First-principles data

Formula  Symmetry  System  Theory  Remark  Result
Mg6VFeO8  P4/mmm  -  r2SCAN  doubtful: the cells may differ in a second way, such as a distortion that only some of them made, so their differences needn't come from the stated change  density of states within about 0.4 eV of the Fermi level 0.231 states/eV per atom; spin polarisation near the Fermi level -17.69 %
Y8GeP3Te4  R-3m  neutral Te interstitial (Te_i), 32-atom supercell  HSE06  -  density of states within about 0.4 eV of the Fermi level 0.283 states/eV per atom
NiAs-type NiPo  -  neutral Po interstitial (Po_i), supercell of 32 atoms, under nickel-rich conditions  PBEsol  -  formation energy 4.42 eV
Rh3AuZn4  Pmmm  Ni at the Zn position (NiZn) (next to 4 Au and 4 Rh), sublattice concentration 1/16  PBEsol  -  density of states within about 0.4 eV of the Fermi level 0.505 states/eV per atom
InGa3As2Sb2  C2  -  HSE06  -  lattice constant a 13.36 Å; lattice constant b 6.024 Å; lattice constant c 6.027 Å
BaTiV2O8  P-3m1  (10-10) surface, 4.8 Å film  LDA+U  doubtful: it includes the strain energy of another functional's geometry  surface energy 1.89 J/m2
In2GaAlTe4  C2  (100)-oriented surface, 10.5 Å thick layer  HSE06  doubtful: it includes the strain energy of another functional's geometry  surface energy 0.26 J/m2
cubic MgZrF6  -  Ta at the Zr position (TaZr), sublattice concentration 1/4  HSE06  -  calculated widest gap near the Fermi level 6.558 eV; calculated gap between filled and empty levels 1.990 eV; net spin moment of the cell 1 μB; largest spin moment on one atom 0.806 μB
CdInSbSe  R3m  (11-20) surface, 11.2 Å film  PET-OMat-S (machine-learned potential)  -  surface energy 0.25 J/m2
Co2CuAl2  I4/mmm  neutral Co on the Al site (CoAl), 25-atom supercell  PBEsol  -  density of states within about 0.4 eV of the Fermi level 0.814 states/eV per atom; spin polarisation near the Fermi level -53.46 %; net spin moment of the cell 13.6 μB; largest spin moment on one atom 1.376 μB
LaRu2GeN  Cmcm  -  r2SCAN  -  lattice constant a 3.958 Å; lattice constant b 11.32 Å; lattice constant c 7.270 Å; density 8.721 g/cm³; mean distance to the nearest neighbour 2.181 Å; shortest distance between two atoms 1.873 Å
YSc4In3N8  P2/m  O at the N position (ON) (next to 4 In and 2 Sc), sublattice concentration 1/16  PBEsol  -  calculated widest gap near the Fermi level 1.008 eV; calculated gap between filled and empty levels 0.000 eV